Relaxed structures from a DFT study of these cases:
- an N vacancy with added H near the interface of SiO2 on the polar faces of GaN
- an N vacancy near the interface of SiO2 on the polar faces of GaN

They can include metastable forms and reference structures, such as a clean host or a free molecule. Learned potentials proposed many of the starting structures, and made any amorphous part.

A periodic cell (Ga79H7N74O73Si33, charge +1, net moment 1 μB), relaxed in r2SCAN:
266
Lattice="11.4786 0 0 -0.4415 11.4701 0 0.483 -0.349 25.1699" pbc="T T T"
N 2.275 8.878 0.448
N 8.436 7.231 0.508
N 4.567 11.139 0.61
N 9.351 4.212 0.714
N 3.193 5.763 0.729
N 0.09 6.51 0.725
N 5.384 8.034 0.697
N 6.22 4.909 0.758
N 10.682 9.592 0.835
N 7.695 10.373 0.839
N 1.858 0.491 0.858
N 10.285 1.218 0.918
N 7.167 1.953 0.908
N 0.979 3.5 0.861
N 4.077 2.755 0.978
Ga 4.046 9.374 1.219
Ga 3.69 0.912 1.348
Ga 7.984 5.463 1.268
Ga 1.851 7.092 1.27
Ga 10.224 7.764 1.254
Ga 7.172 8.57 1.323
Ga 1 10.12 1.324
Ga 6.733 0.137 1.38
Ga 8.946 2.461 1.442
Ga 2.73 4.028 1.448
Ga 11.092 4.77 1.368
Ga 4.967 6.228 1.381
Ga 0.535 1.735 1.507
Ga 5.848 3.214 1.534
Ga 9.424 10.917 1.493
N 4.056 9.346 3.227
N 6.716 0.15 3.348
N 3.643 0.923 3.339
N 11.111 4.755 3.333
N 8.023 5.524 3.269
N 4.948 6.283 3.329
N 1.862 7.075 3.261
N 10.215 7.805 3.254
N 7.153 8.563 3.284
N 0.988 10.102 3.291
N 0.548 1.712 3.432
N 8.915 2.47 3.401
N 2.727 4.009 3.385
N 9.381 10.877 3.422
N 5.83 3.221 3.452
Ga 0.084 6.553 3.908
Ga 8.47 7.289 3.936
Ga 5.375 8.078 3.92
Ga 2.312 8.844 3.932
Ga 10.707 9.572 3.941
Ga 1.877 0.411 3.966
Ga 10.253 1.203 4.023
Ga 7.154 1.929 4.01
Ga 4.043 2.711 4.008
Ga 0.961 3.508 4.009
Ga 9.342 4.272 3.97
Ga 6.279 5.026 3.986
Ga 3.176 5.8 3.96
Ga 7.598 10.344 3.962
Ga 4.507 11.11 3.956
N 1.855 0.416 5.928
N 9.34 4.276 5.934
N 6.264 5.03 5.947
N 3.181 5.791 5.918
N 0.086 6.554 5.894
N 8.462 7.302 5.914
N 5.379 8.075 5.904
N 2.31 8.853 5.903
N 10.709 9.589 5.902
N 7.591 10.35 5.925
N 4.503 11.118 5.93
N 10.247 1.196 5.977
N 7.133 1.945 5.955
N 4.031 2.727 5.968
N 0.951 3.499 5.95
Ga 8.9 2.482 6.538
Ga 1.862 7.068 6.52
Ga 10.23 7.826 6.519
Ga 9.371 10.852 6.526
Ga 6.712 0.156 6.56
Ga 3.612 0.924 6.557
Ga 0.555 1.706 6.572
Ga 5.813 3.241 6.557
Ga 2.702 4.023 6.578
Ga 11.111 4.77 6.556
Ga 8.017 5.528 6.592
Ga 4.937 6.297 6.577
Ga 7.139 8.576 6.552
Ga 4.069 9.34 6.57
Ga 0.981 10.113 6.564
N 6.72 0.161 8.527
N 3.606 0.932 8.517
N 0.562 1.706 8.541
N 8.881 2.488 8.473
N 5.795 3.25 8.515
N 2.657 4.037 8.534
N 11.108 4.779 8.525
N 1.868 7.076 8.465
N 10.207 7.846 8.491
N 7.143 8.58 8.537
N 0.984 10.122 8.545
N 9.382 10.842 8.477
N 8.002 5.523 8.587
N 4.933 6.291 8.556
N 4.081 9.339 8.558
Ga 10.223 1.197 9
Ga 0.09 6.593 9.02
Ga 7.121 1.972 9.12
Ga 3.997 2.757 9.079
Ga 8.464 7.312 9.108
Ga 7.629 10.367 9.144
Ga 4.502 11.156 9.125
Ga 1.87 0.426 9.219
Ga 0.908 3.495 9.236
Ga 9.362 4.237 9.161
Ga 6.217 5.002 9.229
Ga 3.153 5.798 9.201
Ga 5.404 8.048 9.2
Ga 2.291 8.827 9.153
Ga 10.708 9.6 9.177
N 10.182 1.196 10.88
N 0.138 6.752 10.934
N 3.93 2.797 10.97
N 7.063 1.956 11.081
N 9.312 4.178 11.091
H 0.087 5.758 11.12
N 3.145 5.795 11.137
O 8.399 7.29 11.11
N 2.336 8.826 11.114
N 7.696 10.364 11.099
N 4.492 11.168 11.118
N 5.434 8.06 11.236
N 10.766 9.586 11.174
N 1.912 0.423 11.277
N 0.816 3.425 11.278
N 6.182 4.975 11.254
Ga 4.083 9.367 11.5
Ga 8.845 2.368 11.647
Ga 9.489 10.931 11.647
Ga 6.743 0.163 11.694
Ga 0.398 1.531 11.708
Ga 5.669 3.133 11.736
Ga 7.981 5.395 11.739
Ga 3.713 1.074 11.751
Ga 2.648 4.016 11.836
Ga 1.88 7.076 11.864
Ga 10.294 7.826 11.904
Ga 7.161 8.675 11.897
Ga 1.065 10.081 11.927
Ga 4.866 6.267 11.958
Ga 10.891 4.379 12.257
O 10.992 0.316 13.149
O 4.883 2.049 13.204
H 1.536 6.892 13.345
O 6.673 -0.133 13.443
O 9.069 2.062 13.434
H 2.674 3.963 13.358
O 8.37 5.456 13.478
O 7.392 8.943 13.671
O 1.483 9.782 13.662
O 4.851 6.277 13.777
Si 9.89 0.925 14.247
Si 9.802 5.369 14.202
Si 7.092 10.375 14.402
O 8.532 11.128 14.696
Si 5.007 2.436 14.809
O 6.183 3.585 14.83
O 3.271 8.084 14.759
Si 2.444 9.475 14.911
O 3.582 10.645 14.938
Si 3.992 6.667 15.094
O 10.005 4.11 15.172
O 9.917 6.68 15.174
O 3.567 2.978 15.307
O 2.828 5.534 15.336
O 10.694 1.599 15.473
O 5.437 1.203 15.747
O 0.994 3.537 15.678
O 6.137 10.258 15.715
Si 2.522 4.053 15.925
O 7.582 5.75 15.943
Si 10.946 3.11 16.024
Si 4.754 11.081 15.983
Si 6.907 4.26 16.132
Si 8.764 6.836 16.334
O 1.642 9.436 16.296
O 4.877 6.806 16.48
O 8.417 8.421 16.521
O 7.95 3.189 16.738
O 10.626 9.863 16.857
O 5.712 4.457 17.21
Si 9.138 9.571 17.441
O 2.675 4.101 17.504
Si 0.611 9.55 17.513
O 4.227 10.784 17.478
O 10.425 3.19 17.563
O 8.192 10.877 17.637
Si 5.376 5.941 17.79
O 9.28 6.373 17.798
Si 8.866 3.107 18.085
O 0.596 8.149 18.344
O 1.069 10.771 18.492
O 6.734 6.423 18.581
O 8.597 1.726 18.852
Si 2.85 4.862 18.902
O 4.172 5.812 18.855
Si 4.916 -0.223 19.018
Si 8.066 0.206 18.957
Si 8.254 5.935 18.992
O 9.437 9.091 18.964
O 6.478 0.157 19.088
O 8.422 4.318 19.075
O 1.565 5.791 19.204
O 4.085 1.142 19.3
Si 1.066 7.268 19.628
O 3.02 3.651 19.932
Si 1.266 -0.149 20.008
O 4.061 10.017 20.013
O 1.698 1.399 20.218
Si 3.184 2.088 20.273
O 2.324 8.025 20.298
Si 9.509 10.028 20.3
O 8.198 10.963 20.299
O 8.69 6.596 20.39
O 10.75 11.062 20.352
O 11.309 7.052 20.675
Si 2.905 9.378 20.968
O 1.716 10.473 21.052
Si 9.835 7.316 21.285
O 9.595 8.912 21.448
O 3.946 2.188 21.69
O 5.343 0.044 22.334
O 3.255 8.969 22.51
Si 4.823 1.477 22.821
O 9.651 6.731 22.811
O 5.742 8.969 23.416
O 4.899 4.476 23.522
O 1.11 7.663 23.511
O 6.033 2.242 23.595
O 9.75 2.243 23.632
O 8.343 4.431 23.646
O 11.05 4.596 23.559
O 2.308 5.055 23.569
O 1.104 1.218 23.74
O 6.964 6.579 23.658
O 7.774 -0.23 23.808
O 4.264 6.921 23.806
Si 2.267 8.725 23.792
O 8.342 8.652 23.799
Ga 5.589 10.707 23.781
O 9.903 10.675 23.829
Ga 0.744 5.914 23.928
Si 8.522 7.064 23.925
O 1.601 10.217 23.884
O 3.69 1.028 23.965
Ga 6.585 4.013 23.973
Ga 10.838 0.916 24.108
Si 9.77 3.783 24.056
Si 3.757 5.396 24.098
Si 5.722 7.568 24.092
Si 8.435 10.183 24.233
Si 2.288 0.296 24.264
H 1.473 3.098 25.006
H 11.112 9.365 24.988
H 7.621 1.577 25.051
H 4.639 2.436 25.132

A periodic cell (Ga79H7N74O73Si33), relaxed in r2SCAN:
266
Lattice="11.4786 0 0 -0.4415 11.4701 0 0.483 -0.349 25.1699" pbc="T T T"
N 2.269 8.88 0.444
N 8.431 7.234 0.503
N 4.562 11.14 0.606
N 9.345 4.214 0.706
N 3.187 5.765 0.724
N 0.084 6.512 0.719
N 5.38 8.036 0.695
N 6.214 4.912 0.752
N 10.678 9.594 0.83
N 7.69 10.375 0.832
N 1.853 0.49 0.854
N 10.279 1.219 0.911
N 7.161 1.955 0.9
N 0.974 3.502 0.855
N 4.072 2.757 0.972
Ga 4.04 9.375 1.223
Ga 3.685 0.914 1.349
Ga 7.979 5.466 1.269
Ga 1.844 7.093 1.272
Ga 10.219 7.767 1.257
Ga 7.168 8.573 1.326
Ga 0.995 10.12 1.329
Ga 6.728 0.139 1.38
Ga 8.94 2.463 1.44
Ga 2.725 4.03 1.449
Ga 11.086 4.772 1.367
Ga 4.96 6.23 1.383
Ga 0.529 1.737 1.504
Ga 5.843 3.216 1.53
Ga 9.419 10.918 1.493
N 10.21 7.808 3.248
N 4.048 9.348 3.226
N 6.711 0.152 3.342
N 3.64 0.925 3.332
N 11.105 4.759 3.325
N 8.017 5.53 3.263
N 4.94 6.287 3.325
N 1.855 7.078 3.255
N 7.149 8.566 3.281
N 0.983 10.102 3.291
N 0.544 1.715 3.423
N 8.91 2.473 3.392
N 5.826 3.225 3.444
N 2.723 4.014 3.382
N 9.377 10.878 3.418
Ga 0.078 6.556 3.913
Ga 8.467 7.294 3.944
Ga 5.37 8.081 3.926
Ga 2.306 8.842 3.942
Ga 1.873 0.414 3.966
Ga 10.248 1.206 4.023
Ga 7.149 1.932 4.01
Ga 4.04 2.714 4.009
Ga 0.955 3.512 4.009
Ga 9.336 4.276 3.97
Ga 6.273 5.03 3.987
Ga 3.167 5.807 3.968
Ga 10.7 9.572 3.951
Ga 7.593 10.348 3.967
Ga 4.502 11.112 3.96
N 1.853 0.421 5.918
N 7.128 1.947 5.947
N 0.947 3.504 5.941
N 9.331 4.282 5.923
N 6.257 5.036 5.939
N 3.169 5.803 5.92
N 0.078 6.555 5.884
N 8.463 7.311 5.914
N 5.376 8.08 5.902
N 2.302 8.845 5.907
N 10.703 9.588 5.907
N 7.585 10.356 5.922
N 4.498 11.119 5.927
N 10.243 1.202 5.967
N 4.03 2.731 5.96
Ga 8.894 2.488 6.537
Ga 9.367 10.859 6.532
Ga 6.707 0.162 6.569
Ga 3.608 0.928 6.56
Ga 0.551 1.712 6.572
Ga 5.812 3.247 6.561
Ga 2.699 4.028 6.575
Ga 11.105 4.777 6.564
Ga 8.01 5.537 6.594
Ga 4.929 6.303 6.581
Ga 1.836 7.064 6.555
Ga 10.236 7.819 6.551
Ga 7.137 8.582 6.561
Ga 4.06 9.341 6.578
Ga 0.979 10.119 6.565
N 6.714 0.169 8.528
N 3.605 0.937 8.512
N 0.563 1.713 8.527
N 8.872 2.493 8.461
N 5.8 3.258 8.51
N 2.663 4.042 8.515
N 11.095 4.769 8.506
N 1.825 7.064 8.499
N 10.219 7.833 8.515
N 7.138 8.591 8.538
N 0.989 10.135 8.528
N 9.377 10.857 8.473
N 7.99 5.541 8.57
N 4.925 6.299 8.55
N 4.069 9.34 8.555
Ga 10.223 1.217 9.004
Ga 7.124 1.979 9.137
Ga 4 2.765 9.073
Ga 8.464 7.323 9.122
Ga 4.497 11.158 9.133
Ga 1.866 0.436 9.221
Ga 0.913 3.509 9.232
Ga 9.346 4.246 9.157
Ga 6.216 5.014 9.232
Ga 3.143 5.802 9.203
Ga 0.061 6.544 9.165
Ga 5.397 8.056 9.203
Ga 2.271 8.822 9.158
Ga 10.712 9.609 9.163
Ga 7.628 10.379 9.156
N 10.189 1.244 10.88
N 3.947 2.803 10.958
N 7.087 1.978 11.091
N 9.312 4.229 11.069
N 3.136 5.806 11.13
N 0.022 6.57 11.064
O 8.404 7.325 11.1
N 2.303 8.814 11.11
N 10.772 9.625 11.115
N 7.701 10.383 11.107
N 4.492 11.168 11.118
N 0.836 3.485 11.228
N 5.423 8.07 11.225
N 1.902 0.456 11.276
N 6.178 4.995 11.25
Ga 4.055 9.363 11.495
Ga 9.505 10.967 11.63
Ga 6.754 0.187 11.715
Ga 3.713 1.083 11.742
Ga 0.403 1.627 11.68
Ga 8.887 2.442 11.684
Ga 5.68 3.143 11.725
Ga 7.981 5.419 11.748
Ga 2.646 4.022 11.81
Ga 1.787 7.026 11.846
Ga 4.847 6.28 11.949
Ga 10.329 7.872 11.851
Ga 7.158 8.683 11.886
Ga 1.048 10.103 11.909
Ga 11.022 4.861 11.96
O 10.962 0.29 13.137
O 4.875 2.026 13.19
H 2.7 3.944 13.332
H 10.019 7.961 13.339
O 8.937 1.924 13.432
H 1.593 6.923 13.363
O 6.636 -0.172 13.451
O 8.396 5.481 13.475
O 1.483 9.784 13.644
O 7.312 8.895 13.672
O 4.837 6.268 13.77
Si 9.892 5.334 14.096
Si 9.844 0.859 14.235
Si 7.058 10.329 14.401
O 8.514 11.043 14.708
Si 5 2.414 14.79
O 6.171 3.567 14.797
O 3.271 8.079 14.776
Si 2.433 9.466 14.894
O 3.561 10.644 14.936
O 10.016 4.006 15.01
Si 3.98 6.652 15.085
O 9.978 6.554 15.215
O 3.566 2.957 15.299
O 2.819 5.515 15.334
O 10.663 1.533 15.457
O 0.992 3.484 15.639
O 5.433 1.189 15.741
O 6.109 10.227 15.725
Si 10.929 3.066 15.938
Si 2.505 4.026 15.899
O 7.575 5.719 15.943
Si 4.739 11.069 15.975
Si 6.903 4.233 16.096
Si 8.798 6.762 16.311
O 1.629 9.422 16.282
O 4.871 6.777 16.473
O 8.447 8.355 16.487
O 7.937 3.15 16.696
O 10.62 9.848 16.853
O 5.707 4.419 17.184
Si 9.13 9.518 17.408
O 10.412 3.194 17.484
O 2.64 4.073 17.485
Si 0.605 9.536 17.498
O 4.205 10.777 17.473
O 8.165 10.812 17.609
Si 5.373 5.9 17.77
O 9.278 6.33 17.802
Si 8.867 3.074 18.029
O 0.596 8.142 18.344
O 1.069 10.758 18.477
O 6.723 6.371 18.585
O 8.62 1.68 18.789
O 4.164 5.769 18.833
Si 8.062 0.172 18.915
Si 2.833 4.835 18.877
O 9.423 9.047 18.94
Si 4.91 -0.236 19.008
O 8.414 4.263 19.046
Si 8.247 5.883 18.978
O 6.472 0.147 19.069
O 1.559 5.776 19.195
O 4.078 1.126 19.305
Si 1.063 7.252 19.62
O 2.994 3.628 19.916
Si 1.256 -0.175 19.994
O 4.058 10.004 20.009
O 1.685 1.373 20.218
Si 3.168 2.07 20.267
O 2.323 8.001 20.297
Si 9.495 9.992 20.268
O 8.191 10.937 20.265
O 10.741 11.021 20.33
O 8.688 6.535 20.386
O 11.304 7.037 20.669
Si 2.901 9.36 20.96
O 1.705 10.447 21.039
Si 9.822 7.286 21.268
O 9.566 8.88 21.422
O 3.929 2.182 21.685
O 5.333 0.041 22.333
O 3.251 8.961 22.505
Si 4.814 1.476 22.815
O 9.643 6.724 22.806
O 5.738 8.97 23.414
O 4.891 4.475 23.518
O 1.104 7.666 23.507
O 6.026 2.244 23.582
O 9.75 2.245 23.622
O 8.335 4.423 23.635
O 11.045 4.597 23.552
O 2.303 5.061 23.564
O 1.1 1.217 23.735
O 6.961 6.582 23.656
O 7.769 -0.231 23.798
O 4.262 6.921 23.803
Si 2.263 8.726 23.79
O 8.341 8.655 23.79
Ga 5.582 10.708 23.783
O 9.897 10.677 23.818
Ga 0.737 5.917 23.927
Si 8.519 7.068 23.922
O 1.601 10.22 23.874
O 3.684 1.031 23.963
Ga 6.577 4.013 23.971
Ga 10.834 0.916 24.106
Si 9.764 3.784 24.051
Si 3.751 5.398 24.096
Si 5.719 7.57 24.093
Si 8.431 10.185 24.227
Si 2.283 0.296 24.262
H 7.614 1.577 25.043
H 1.469 3.102 25.001
H 11.11 9.367 24.983
H 4.63 2.438 25.126

A periodic cell (Ga79H7N74O73Si33), relaxed in r2SCAN:
266
Lattice="11.4786 0 0 -0.4415 11.4701 0 0.483 -0.349 25.1699" pbc="T T T"
N 2.265 8.876 0.447
N 8.427 7.23 0.508
N 4.557 11.135 0.611
N 9.341 4.21 0.71
N 3.184 5.759 0.727
N 0.081 6.507 0.723
N 5.376 8.032 0.698
N 6.211 4.906 0.757
N 10.673 9.589 0.833
N 7.685 10.371 0.836
N 1.847 0.485 0.856
N 10.274 1.215 0.915
N 7.157 1.95 0.905
N 0.97 3.496 0.859
N 4.067 2.751 0.978
Ga 4.035 9.37 1.23
Ga 7.976 5.462 1.278
Ga 1.841 7.088 1.279
Ga 10.216 7.762 1.265
Ga 7.164 8.569 1.334
Ga 0.989 10.115 1.336
Ga 6.723 0.135 1.389
Ga 3.679 0.908 1.358
Ga 8.936 2.458 1.448
Ga 11.082 4.767 1.374
Ga 4.957 6.225 1.388
Ga 0.525 1.731 1.512
Ga 5.839 3.21 1.538
Ga 2.72 4.024 1.455
Ga 9.415 10.913 1.5
N 4.043 9.341 3.229
N 6.706 0.145 3.348
N 3.633 0.917 3.338
N 11.1 4.752 3.329
N 8.012 5.523 3.269
N 4.935 6.279 3.329
N 1.849 7.071 3.259
N 10.204 7.8 3.252
N 7.144 8.559 3.287
N 0.976 10.095 3.295
N 0.538 1.707 3.43
N 8.905 2.465 3.398
N 2.717 4.007 3.386
N 9.372 10.871 3.422
N 5.82 3.217 3.45
Ga 0.072 6.549 3.922
Ga 5.365 8.074 3.931
Ga 2.3 8.835 3.948
Ga 1.866 0.405 3.976
Ga 10.243 1.197 4.033
Ga 7.144 1.925 4.018
Ga 4.033 2.706 4.015
Ga 0.949 3.504 4.017
Ga 9.331 4.268 3.977
Ga 6.267 5.023 3.994
Ga 3.162 5.799 3.973
Ga 8.463 7.287 3.952
Ga 10.694 9.563 3.961
Ga 7.589 10.341 3.976
Ga 4.496 11.104 3.967
N 1.844 0.41 5.925
N 0.94 3.494 5.947
N 9.325 4.271 5.928
N 6.248 5.027 5.944
N 3.164 5.792 5.922
N 0.071 6.547 5.89
N 8.457 7.301 5.92
N 5.369 8.072 5.903
N 2.295 8.838 5.909
N 10.695 9.576 5.912
N 7.582 10.348 5.927
N 4.492 11.111 5.931
N 10.236 1.19 5.975
N 7.123 1.939 5.954
N 4.021 2.72 5.965
Ga 8.89 2.478 6.547
Ga 9.364 10.845 6.549
Ga 6.702 0.151 6.575
Ga 3.599 0.916 6.567
Ga 0.543 1.702 6.581
Ga 5.803 3.236 6.564
Ga 2.692 4.019 6.582
Ga 11.099 4.769 6.571
Ga 8.003 5.526 6.597
Ga 4.921 6.296 6.585
Ga 1.831 7.056 6.558
Ga 10.229 7.81 6.57
Ga 7.13 8.574 6.566
Ga 4.053 9.332 6.583
Ga 0.968 10.105 6.579
N 6.708 0.159 8.534
N 3.594 0.923 8.517
N 0.553 1.699 8.535
N 8.868 2.481 8.473
N 5.788 3.243 8.514
N 2.656 4.032 8.522
N 11.087 4.756 8.512
N 1.825 7.055 8.495
N 10.207 7.818 8.529
N 7.128 8.585 8.534
N 0.976 10.117 8.536
N 9.376 10.839 8.488
N 7.978 5.522 8.57
N 4.917 6.293 8.555
N 4.064 9.332 8.558
Ga 10.216 1.197 9.019
Ga 7.118 1.967 9.138
Ga 3.988 2.749 9.076
Ga 8.449 7.314 9.13
Ga 4.49 11.147 9.134
Ga 1.851 0.417 9.228
Ga 0.905 3.495 9.236
Ga 9.34 4.238 9.152
Ga 6.197 5.001 9.222
Ga 3.133 5.794 9.21
Ga 0.06 6.539 9.185
Ga 5.393 8.05 9.214
Ga 2.265 8.811 9.16
Ga 10.707 9.579 9.221
Ga 7.626 10.365 9.161
N 10.173 1.237 10.895
N 3.938 2.786 10.963
N 7.084 1.968 11.091
N 9.301 4.239 11.087
N 3.15 5.786 11.139
N 0.075 6.543 11.056
O 8.215 7.249 11.055
N 2.301 8.803 11.107
N 7.699 10.373 11.114
N 4.489 11.162 11.124
N 0.832 3.46 11.235
N 5.404 8.073 11.239
N 10.787 9.624 11.163
N 1.898 0.449 11.278
N 6.153 4.967 11.258
Ga 4.041 9.359 11.501
Ga 7.953 5.446 11.637
Ga 9.516 10.945 11.641
Ga 6.752 0.173 11.708
Ga 3.697 1.065 11.727
Ga 0.391 1.607 11.706
Ga 8.877 2.437 11.684
Ga 5.669 3.123 11.719
Ga 2.641 4.008 11.812
Ga 1.789 7.01 11.833
Ga 11.041 4.872 11.884
Ga 4.844 6.282 11.945
Ga 7.163 8.669 11.884
Ga 1.05 10.089 11.904
Ga 10.404 7.843 12.238
O 10.977 0.361 13.16
O 4.897 2.049 13.207
H 2.687 3.926 13.338
H 1.643 6.92 13.363
O 6.648 -0.153 13.455
O 8.936 1.999 13.456
O 8.377 5.446 13.473
O 1.546 9.814 13.639
O 7.308 8.899 13.684
O 4.91 6.284 13.785
Si 10.033 5.457 14.064
Si 9.842 0.917 14.239
H 7.73 5.714 14.165
Si 7.076 10.348 14.395
O 8.529 11.079 14.693
Si 5.02 2.423 14.8
O 6.187 3.592 14.839
O 3.317 8.098 14.784
Si 2.467 9.483 14.9
O 10.087 4.145 15.025
O 3.588 10.664 14.976
Si 4.018 6.669 15.083
O 9.922 6.658 15.196
O 3.595 2.971 15.327
O 2.858 5.531 15.319
O 10.631 1.614 15.474
O 1.022 3.511 15.655
O 6.146 10.25 15.736
O 5.468 1.21 15.761
Si 10.947 3.138 15.945
Si 2.536 4.051 15.903
O 7.561 5.746 15.859
Si 4.776 11.087 15.996
Si 6.901 4.235 16.148
Si 8.783 6.807 16.331
O 1.638 9.417 16.277
O 4.897 6.782 16.486
O 8.416 8.383 16.541
O 7.983 3.203 16.727
O 10.624 9.848 16.858
O 5.738 4.442 17.248
Si 9.137 9.55 17.436
O 10.443 3.265 17.5
O 2.675 4.128 17.488
Si 0.617 9.539 17.496
O 4.259 10.791 17.499
O 8.187 10.852 17.633
Si 5.378 5.933 17.803
O 9.262 6.305 17.787
Si 8.912 3.113 18.064
O 0.599 8.145 18.344
O 1.081 10.762 18.475
O 6.744 6.405 18.59
O 8.668 1.712 18.807
Si 8.091 0.209 18.945
Si 2.849 4.862 18.895
O 4.177 5.808 18.868
Si 4.945 -0.215 19.032
Si 8.256 5.901 19.005
O 9.434 9.072 18.963
O 6.503 0.196 19.103
O 8.43 4.285 19.091
O 1.57 5.794 19.216
O 4.097 1.14 19.313
Si 1.076 7.274 19.631
O 3.017 3.644 19.918
Si 1.279 -0.158 19.99
O 4.095 10.019 20.026
O 1.698 1.395 20.199
Si 3.183 2.085 20.271
O 2.338 8.034 20.288
Si 9.518 10.017 20.291
O 8.22 10.969 20.29
O 10.767 11.039 20.338
O 8.708 6.578 20.389
O 11.319 7.06 20.681
Si 2.925 9.382 20.97
O 1.74 10.481 21.037
Si 9.842 7.311 21.291
O 9.591 8.906 21.444
O 3.935 2.19 21.692
O 5.329 0.041 22.343
O 3.254 8.965 22.512
Si 4.811 1.476 22.826
O 9.646 6.731 22.814
O 5.737 8.967 23.416
O 4.892 4.476 23.518
O 1.109 7.659 23.504
O 6.024 2.242 23.591
O 9.75 2.244 23.622
O 8.333 4.423 23.636
O 11.04 4.598 23.553
O 2.303 5.056 23.563
O 1.095 1.212 23.735
O 6.959 6.58 23.658
O 7.764 -0.234 23.8
O 4.259 6.919 23.805
Si 2.263 8.723 23.796
O 8.339 8.653 23.793
Ga 5.578 10.704 23.793
O 9.892 10.677 23.82
Ga 0.739 5.912 23.936
Si 8.517 7.066 23.931
O 1.598 10.216 23.874
O 3.676 1.032 23.965
Ga 6.576 4.013 23.981
Ga 10.829 0.915 24.114
Si 9.762 3.782 24.055
Si 3.75 5.394 24.1
Si 5.716 7.567 24.098
Si 8.426 10.184 24.233
Si 2.277 0.292 24.266
H 7.61 1.572 25.048
H 1.464 3.095 25.005
H 11.105 9.362 24.986
H 4.627 2.431 25.133
